{"formula": "H interstitial in amorphous In-Ga-Zn-O (In:Ga:Zn = 1:1:4)", "case": "156-atom sample no. 5", "xc": "HISS + transition-state theory with r²SCAN prefactors", "remark": "a learned potential made the glass; the activation energy is too high, to judge by measurements", "log₁₀(D₀ / cm² s⁻¹) for charge state +1, 100–400 °C": -0.1}
{"formula": "interstitial H in amorphous InGaZnO4 (cooled at 270 K/ps)", "case": "168-atom sample no. 3", "xc": "DD-PBE0 + transition-state theory with r²SCAN prefactors", "remark": "a learned potential made the glass; the activation energy is too high, to judge by measurements", "log₁₀(D₀ / cm² s⁻¹) for charge state +1, 100–400 °C": -0.9}
{"formula": "H interstitial in amorphous In-Ga-Zn-O (In:Ga:Zn = 1:4:1)", "case": "174-atom sample no. 5", "xc": "HSE06 + transition-state theory with r²SCAN prefactors", "remark": "a learned potential made the glass; the activation energy is too high, to judge by measurements", "log₁₀(D₀ / cm² s⁻¹) for charge state +1, 100–400 °C": -0.9}
{"formula": "oxygen vacancy in amorphous In–Ga–Zn–O (In:Ga:Zn = 4:1:1)", "case": "174-atom sample no. 1", "xc": "r²SCAN + transition-state theory", "remark": "a learned potential made the glass; not checked against measurements", "log₁₀(D₀ / cm² s⁻¹) for charge state +2, 100–400 °C": -1.3}